DFT results

Task: estimate the r²SCAN+U result for the lead manganese oxide Pb9Mn3O16 [P-4n2, No. 118].
Answer: volume 16.2 Å³/atom

Task: estimate the r2SCAN result for BaYAlTiO6 [Cm, No. 8].
Answer: volume 11.5 Å³/atom

Task: estimate the r2SCAN result for intermetallic Ti5Pt3 [P63/mcm, No. 193].
Answer: volume 16.3 Å³/atom

Q: What does r2SCAN give for wurtzite BeTe?
A: The volume is 22.6 Å³/atom.